Task: estimate the PBE result for the potassium sodium palladium hydride KNaPdH4 (space group I-4m2) (remark: doubtful).
Answer: harmonic average of the effective mass of holes over crystal directions 3.091 m₀

Task: estimate the vdW-DF result for the gold copper indium oxide AuCuIn2O4 (space group C2/m) (remark: doubtful).
Answer: harmonic average of the effective mass of holes over crystal directions 0.958 m₀

Task: estimate the PBE result for the yttrium scandium aluminum oxide YScAl2O6 (space group P-3m1) (with the lattice vectors of YLuAl2O6).
Answer: harmonic average of the effective mass of holes over crystal directions 1.183 m₀

Task: estimate the rSCAN result for InAl3P4 (space group P3m1).
Answer: harmonic average of the effective mass of holes over crystal directions 0.385 m₀

Q: What does PBE give for Sr2TiHfO6 (space group P4mm) (remark: doubtful)?
A: The harmonic average of the effective mass of holes over crystal directions is 1.235 m₀.

Q: What does PBE give for berlinite aluminum phosphate (remark: doubtful)?
A: The harmonic average of the effective mass of holes over crystal directions is 3.891 m₀.

Q: What does MS2 give for YAl7N8 (space group P3m1)?
A: The harmonic average of the effective mass of holes over crystal directions is 1.126 m₀.

Task: estimate the PBEsol result for alpha-cesium lead iodide.
Answer: harmonic average of the effective mass of holes over crystal directions 0.109 m₀

Q: What does PW91 give for InGaAl2SbAs3 (space group Amm2)?
A: The harmonic average of the effective mass of holes over crystal directions is 0.119 m₀.

Q: What does PBE give for ordered CdTe0.5Se0.5 (space group Cm) (ε_[010] = +3%, uniaxial)?
A: The harmonic average of the effective mass of holes over crystal directions is 0.143 m₀, the elastic strain energy is 3.338 meV per atom and the uniaxial stress σ (positive in tension) is 1.123 GPa.

Q: What does WC give for a sheet of Sb2SeTe2?
A: The harmonic average of the effective mass of holes over crystal directions is 0.528 m₀.

Q: What does r2SCAN give for Al3P3N8 (space group P-6) (remark: doubtful)?
A: The harmonic average of the effective mass of holes over crystal directions is 0.953 m₀.

Q: What does RPBE give for the tantalum niobium oxide TaNbO5 (space group Pmc2_1) (remark: doubtful)?
A: The harmonic average of the effective mass of holes over crystal directions is 4.445 m₀.

Q: What does r2SCAN give for cubic perovskite AlBiO3 (space group Pm-3m) (P = 5 GPa) (remark: doubtful)?
A: The harmonic average of the effective mass of holes over crystal directions is 1.187 m₀.

Task: estimate the optB88-vdW result for K3Sb2Cl9 (space group P321).
Answer: harmonic average of the effective mass of holes over crystal directions 0.865 m₀

Q: What does PBE give for ordered In0.6Al0.4As (space group Cm) (remark: doubtful: the gap is so narrow that the bands may be inverted)?
A: The harmonic average of the effective mass of holes over crystal directions is 0.056 m₀.

Q: What does PBE give for NaMgBO3 (space group C2/c)?
A: The harmonic average of the effective mass of holes over crystal directions is 1.601 m₀.

Q: What does vdW-DF-cx give for ZnPtF6 (space group R-3)?
A: The harmonic average of the effective mass of holes over crystal directions is 3.317 m₀.

Task: estimate the rev-vdW-DF2 result for the hafnium platinum sulfide HfPtS4 (space group P2/m).
Answer: harmonic average of the effective mass of holes over crystal directions 0.582 m₀

Task: estimate the PBEsol result for Na3H6TaO7 (space group R3) (remark: doubtful).
Answer: harmonic average of the effective mass of holes over crystal directions 4.674 m₀

Task: estimate the PBEsol result for Al3As2Sb (space group P3m1).
Answer: harmonic average of the effective mass of holes over crystal directions 0.223 m₀

Q: What does mBJ give for ordered Mg0.25Cd0.25Zn0.5O (space group P1)?
A: The harmonic average of the effective mass of holes over crystal directions is 1.308 m₀.

Task: estimate the PBE result for BaPbTiSnO6 (space group Ama2) (remark: doubtful).
Answer: harmonic average of the effective mass of holes over crystal directions 1.397 m₀

Task: estimate the PBE+D3(BJ) result for zirconium disulfide (space group P-3m1) (P = 3 GPa).
Answer: harmonic average of the effective mass of holes over crystal directions 0.433 m₀, VRH shear modulus G 38.82 GPa, modulus of elasticity (Hill average) 96.01 GPa, stiffness matrix element C11 155.8 GPa and stiffness matrix element C12 34.56 GPa